First-principles data

Task: estimate the r2SCAN+rVV10 result for Hf(NMe2)4 adsorbed on hydroxylated tetragonal SrTiO3(001), SrO-ended, with 3.3 OH that bridge two Sr and 3.3 lattice OH per nm² (coverage 0.83 per nm², intact) (remark: the real surface's reconstruction is left out; the surface is metastable, as it has a lower form; a bond of the surface opens).
Answer: deformation energy of the surface 1.22 eV, deformation energy of the adsorbate 2.83 eV, interaction energy of the deformed adsorbate and surface -6.11 eV and nonlocal dispersion term of the adsorption energy -1.09 eV

Task: estimate the binary-encounter-Bethe (BEB) theory on G0W0 levels//ωB97X-D3(BJ) result for gaseous ZrF2(NMe2)2 (name: bis(dimethylamido)difluorozirconium) (remark: not checked against measurements).
Answer: total electron-impact ionization cross section at 70 eV 23.1 Å², total electron-impact ionization cross section at 100 eV 23.0 Å², total electron-impact ionization cross section at 200 eV 19.0 Å², total electron-impact ionization cross section at 500 eV 11.5 Å² and total electron-impact ionization cross section at 1000 eV 7.03 Å²